bare Mo(110) surface relative to amorphous SiO2 with 4.1 OH nm⁻², initial uptake of MoOCl4 after the inhibitor acetylacetone (enol) (100 Pa; a full layer wherever it stays), at 10 Pa precursor | transition-state theory on optB88-vdW//r2SCAN+rVV10 (no better than guessing on published processes) (remark: r2SCAN+rVV10 missed its lab check on sticking probabilities; first steps on ideal surfaces, not a film's selectivity; one patch of a glass that a learned potential made; the limits are for a further step that takes 1 s or no time; the slab has a lower form; this approach missed its lab check on selectivity; uptake on Mo(110) may be too high) | lower limit of log_10[R_uptake(Mo(110))/R_uptake(SiO2)] at 400 °C: -5.4 | lower limit of log_10[R_uptake(Mo(110))/R_uptake(SiO2)] at 550 °C: -6.8 | upper limit of log10 of the uptake rate on Mo(110) over that on SiO2 at 400 °C: 1.9 | upper limit of log10 of the uptake rate on Mo(110) over that on SiO2 at 550 °C: 2.0